Q: What does PET-OMat-S (machine-learned potential) give for trigonal Hf5FeS6 (P-31m, No. 162) (remark: not the ground state)?
A: The bulk modulus is 134 GPa.

Q: What does PET-MAD-S 1.6 (machine-learned potential) give for monoclinic AuP2 (P2_1/c, No. 14)?
A: The bulk modulus is 82 GPa.

Q: What does PBEsol give for cubic NbOsAs (F-43m, No. 216)?
A: The bulk modulus is 215 GPa.

Task: estimate the PBEsol result for trigonal GaInAl2O6 (P-3m1, No. 164).
Answer: bulk modulus 204 GPa

Task: estimate the PBEsol result for trigonal WMo3N4 (P3m1, No. 156).
Answer: bulk modulus 289 GPa

Q: What does PBEsol give for orthorhombic Sc4As3S (Cmmm, No. 65)?
A: The bulk modulus is 96 GPa.

Q: What does PBEsol give for rhombohedral In3GaAlP5 (R3m, No. 160)?
A: The bulk modulus is 73 GPa.

Q: What does PBEsol give for cubic NbPtTl (F-43m, No. 216)?
A: The bulk modulus is 163 GPa.

Q: What does MACE-MPA-0 (machine-learned potential) give for rhombohedral CsKTe (R-3m, No. 166)?
A: The bulk modulus is 11 GPa.

Q: What does PBEsol give for orthorhombic In2Al3As3Sb2 (Imm2, No. 44)?
A: The bulk modulus is 58 GPa.

Task: estimate the r²SCAN result for triclinic Zn2Cd2SSe2Te (P1, No. 1).
Answer: bulk modulus 56 GPa

Q: What does SevenNet-l3i5 (machine-learned potential) give for tetragonal NbWRu6Si4 (I4/mmm, No. 139)?
A: The bulk modulus is 243 GPa.

Task: estimate the SevenNet-0 (machine-learned potential) result for tetragonal MgYScNi2 (I-4m2, No. 119).
Answer: bulk modulus 82 GPa

Task: estimate the PBEsol result for tetragonal In4SnGeS2 (I-4, No. 82).
Answer: bulk modulus 46 GPa

Task: estimate the optB88-vdW result for tetragonal W2Al (I4/mcm, No. 140).
Answer: bulk modulus 226 GPa

Q: What does PET-MAD-S 1.6 (machine-learned potential) give for hexagonal Cu5Si (P-62m, No. 189)?
A: The bulk modulus is 147 GPa.

Q: What does LDA give for rhombohedral Ca2PCl (R-3m, No. 166)?
A: The bulk modulus is 44 GPa.

Q: What does PBEsol give for Zr3PbO8 (P-43m) (remark: doubtful: the cell is unstable against strain in DFT)?
A: The bulk modulus is 215 GPa.

Q: What does PBEsol give for orthorhombic Sr2YScPt4Zn2 (C222, No. 21)?
A: The bulk modulus is 89 GPa.

Q: What does r²SCAN give for triclinic AuGaTe2 (P1, No. 1) (remark: doubtful: it relaxed to a cell whose proportions differ from the given one's by over 8%)?
A: The bulk modulus is 16 GPa.

Q: What does r²SCAN give for A15 Mo3Ge (Pm-3n, No. 223)?
A: The bulk modulus is 253 GPa.

Q: What does PET-OMat-S (machine-learned potential) give for hexagonal SrPd3Au2 (P6/mmm, No. 191)?
A: The bulk modulus is 99 GPa.

Task: estimate the MACE-MPA-0 (machine-learned potential) result for hexagonal Zr3RhCu2Al3 (P-62m, No. 189).
Answer: bulk modulus 113 GPa

Task: estimate the LDA result for trigonal Pb2BO3Br (P321, No. 150).
Answer: bulk modulus 38 GPa

Task: estimate the SevenNet-0 (machine-learned potential) result for TiPd3Si8 (Pm-3m).
Answer: bulk modulus 99 GPa

Task: estimate the PBEsol result for orthorhombic CaMgH2N2 (Pnnm, No. 58).
Answer: bulk modulus 95 GPa

Q: What does r²SCAN give for triclinic CoSnCl4F2 (P-1, No. 2)?
A: The bulk modulus is 31 GPa.

Q: What does PBEsol give for rhombohedral NaYSSe (R3m, No. 160)?
A: The bulk modulus is 45 GPa.

Task: estimate the PET-OMAD-S (machine-learned potential) result for hexagonal TiPdSi (P-6m2, No. 187).
Answer: bulk modulus 158 GPa

Task: estimate the rVV10 result for triclinic Sn3PbCl4I4 (P1, No. 1) (remark: doubtful: it relaxed to a cell whose proportions differ from the given one's by over 8%).
Answer: bulk modulus 19 GPa

Q: What does PBEsol give for monoclinic Ba2N2Te (C2/m, No. 12)?
A: The bulk modulus is 41 GPa.

Task: estimate the PET-OMat-S (machine-learned potential) result for hexagonal AlIn2GaO6 (P-6m2, No. 187).
Answer: bulk modulus 174 GPa